tavorite LiFe(SO4)F (P-1) by r²SCAN+U shifted to the HSE06 gap → n∞ 1.61, ε_inf 2.61, 589 nm refractive index 1.63, zero-frequency electronic birefringence Δn(0) 0.017, birefringence at 589 nm 0.017, Abbe number (νd) 66
LaAuOTe (Cmme) by r²SCAN shifted to the HSE06 gap → n∞ 2.87, ε_inf 8.26, 589 nm refractive index 3.30, zero-frequency electronic birefringence Δn(0) 0.117, birefringence at 589 nm 0.279, photon energy at which the direct absorption coefficient reaches 1 μm⁻¹ 2.19 eV
triclinic C14H18BrNO3S (P-1) by r²SCAN+rVV10 shifted to the HSE06 gap → n∞ 1.71, ε_inf 2.93, 589 nm refractive index 1.74, zero-frequency electronic birefringence Δn(0) 0.164, birefringence at 589 nm 0.182, Abbe number (νd) 36
RbPaO2S (P4mm) by r²SCAN shifted to the HSE06 gap + spin-orbit coupling → n∞ 2.14, ε_inf 4.58, 589 nm refractive index 2.24, zero-frequency electronic birefringence Δn(0) 0.264, birefringence at 589 nm 0.349, Abbe number (νd) 14
monoclinic C16H12CdN6O4 (C2/c) by r²SCAN+rVV10 shifted to the HSE06 gap → n∞ 1.84, ε_inf 3.40, 589 nm refractive index 1.92, zero-frequency electronic birefringence Δn(0) 0.331, birefringence at 589 nm 0.401, Abbe number (νd) 11
orthorhombic KNpF4 (Cmmm) by r²SCAN shifted to the HSE06 gap → n∞ 1.54, ε_inf 2.36, 589 nm refractive index 1.55, zero-frequency electronic birefringence Δn(0) 0.038, birefringence at 589 nm 0.045, Abbe number (νd) 50
orthorhombic MnGeO4 (Cmmm) by r²SCAN+U shifted to the HSE06 gap → n∞ 2.37, ε_inf 5.62, 589 nm refractive index 2.50, zero-frequency electronic birefringence Δn(0) 0.191, birefringence at 589 nm 0.215, photon energy at which the direct absorption coefficient reaches 1 μm⁻¹ 3.12 eV
monoclinic BeVSi2O6 (C2/c) by r²SCAN+U shifted to the HSE06 gap → n∞ 1.69, ε_inf 2.85, 589 nm refractive index 1.70, zero-frequency electronic birefringence Δn(0) 0.024, birefringence at 589 nm 0.025, Abbe number (νd) 64